formula  symmetry  method  result
K₃NaBe₂H₈  P3̄m1  DFT (r2SCAN)  field gradient Vzz (Na) -0.075 ×10²¹ V/m²; field gradient's asymmetry (Na) 0.00; quadrupole coupling size (Na) 0.190 MHz; highest NQR line (Na) 0.095 MHz; field gradient Vzz (Be) -0.23 ×10²¹ V/m²; field gradient's asymmetry (Be) 0.00
NaCeP₂O₇  Pnma  r²SCAN+U  other spins edge below the valence band top 2.36 eV; other spins edge above the conduction band bottom 0.88 eV
Zr₄C₃Sb  P6₃/mmc  DFT (r2SCAN)  interband ε2 (0.5 eV) 61; interband ε2 (0.75 eV) 40; interband ε2 (1 eV) 28; interband ε2 (1.25 eV) 27; interband ε2 (1.5 eV) 20; interband ε2 (2 eV) 14
Sr₂PtAs₂  C2/m  r²SCAN+rVV10  absorption of a small sphere in water (400 to 700 nm) 15 μm²/μm³; absorption of a small sphere in water (700 to 1350 nm) 7.6 μm²/μm³